Sn$_{2}$Cu$_{4}$Sr in I4/mcm, no. 140 by r2SCAN => minimum Cu–Cu interatomic distance 2.48 Å, shortest Cu–Sn bond length 2.65 Å, shortest Sr–Cu bond length 3.27 Å
CsGaO2 in Cmce by r2SCAN => shortest Ga–O bond length 1.83 Å, shortest Cs–O bond length 3.01 Å